[r²SCAN] YScO2(O2) (Cm): ΔE_f = -3.15 eV atom⁻¹
[HSE] TlVO3 (Pbcm): ΔE_f = -1.98 eV atom⁻¹
[r²SCAN] TcRu3 (P63/mmc): ΔE_f = -0.07 eV atom⁻¹
[rev-vdW-DF2] Ho2O2(CN2) (P-3m1): ΔE_f = -2.33 eV atom⁻¹
[r²SCAN] CoSn (P6/mmm): ΔE_f = 0.06 eV atom⁻¹; vs observed: formation enthalpy -7 kcal/mol, or -0.152 eV/atom (298 K)
[r²SCAN] Sr6CdHf(BO3)6 (R-3): ΔE_f = -3.00 eV atom⁻¹
[r²SCAN] Li2SnS3 (Cc): ΔE_f = -1.05 eV atom⁻¹
[r²SCAN] beta′-MoO3 (P21/c): ΔE_f = -2.07 eV atom⁻¹; vs observed: MoO3 (orthorhombic, Pnma): formation enthalpy -745 kJ/mol (298 K)
[r²SCAN] Sr2NiSi (Pmmn): ΔE_f = -0.34 eV atom⁻¹
[r2SCAN+rVV10] LiCdInSe3 (Cm): ΔE_f = -0.92 eV atom⁻¹
[r²SCAN] Dy2MgSi2 (P4/mbm): ΔE_f = -0.79 eV atom⁻¹
[r2SCAN+rVV10] LiSrSb2 (Pnma): ΔE_f = -0.78 eV atom⁻¹
[r²SCAN] KAg3Zn2 (P6/mmm): ΔE_f = -0.01 eV atom⁻¹
[r²SCAN] Na3GaS3 (P21/c): ΔE_f = -1.24 eV atom⁻¹
[HSE06+D3] Hg2CdTe2S (Cmc21): ΔE_f = -0.32 eV atom⁻¹
[r²SCAN] orthorhombic IrSi: ΔE_f = -0.73 eV atom⁻¹; vs observed: formation enthalpy -128 kJ/mol (298 K)
[r²SCAN] Li2MnSiS4 (I-4): ΔE_f = -1.20 eV atom⁻¹
[r2SCANh] BiGaO3 (Pcca): ΔE_f = -1.68 eV atom⁻¹
[HSE] pyrite-type MgTe2 (Pa-3): ΔE_f = -0.72 eV atom⁻¹
[r²SCAN] ScHf3Zr2 (P-62m): ΔE_f = 0.00 eV atom⁻¹
[r²SCAN] Cd2MnTe3 (P3m1): ΔE_f = -0.57 eV atom⁻¹
[r2SCAN+rVV10] NaAlTe2 (I-42d): ΔE_f = -0.80 eV atom⁻¹
[r²SCAN] Zr2Pd3Cu (P4mm): ΔE_f = -0.67 eV atom⁻¹
[r²SCAN] Co5Cu (Amm2): ΔE_f = 0.08 eV atom⁻¹
[r²SCAN] BaMg4Pd (Pmma): ΔE_f = -0.31 eV atom⁻¹
[r2SCAN+U] Ba2VO4 (P21/c): ΔE_f = -2.96 eV atom⁻¹
[r2SCANh] ordered Mg0.5Hg0.5Sn0.5Si0.5P2 (I-4): ΔE_f = -0.28 eV atom⁻¹
[r²SCAN] Ag3Pb (I4/mmm): ΔE_f = 0.09 eV atom⁻¹
[r²SCAN] CaNi3Al2 (P6/mmm): ΔE_f = -0.47 eV atom⁻¹
[r2SCAN+U+rVV10] AlVTe2O8 (P21/c): ΔE_f = -1.97 eV atom⁻¹
[r²SCAN] SmPdAl (Pnma): ΔE_f = -0.89 eV atom⁻¹
[r2SCAN+rVV10] Cd3Te2S (Imm2): ΔE_f = -0.59 eV atom⁻¹